Simulation summary

HSE06 predicts that the magnesium–tantalum complex (Mg_{Hf}–Ta_{Hf}) in ferroelectric orthorhombic HfO2 (charge -2, spin 1/2, about C1 symmetry, nucleus: O with 2 Hf at 2.04 to 2.11 Å and 1 Ta at 2.13 Å, 2.13 Å from the atom with the most spin) (remark: the electron may be partly the host's own) has a Fermi contact hyperfine coupling a_iso of ¹⁷O of -2.07 MHz, a ¹⁷O anisotropic hfi parameter (A∥ − a)/2 of -3.60 MHz, a ¹⁷O quadrupole coupling constant of 2.37 MHz, an asymmetry parameter of the electric-field-gradient (EFG) tensor of 0.42, a net spin within the atom's Voronoi cell of 0.041 electrons and a PAW-sphere p spin population of the atom of 0.008 electrons.